DFT results

[HSEsol] Li2Ti3Pd2AuIn3 [Imm2, #44]: calculated smallest direct gap = 0.79 eV, calculated band gap with SOC = 0.80 eV, density ρ = 8.29 g/cm3, energy above the convex hull of competing phases = 26 meV per atom
[hybrid DFT (HSE06)] Pb6SiO8 [P6_3mc, #186]: calculated smallest direct gap = 3.36 eV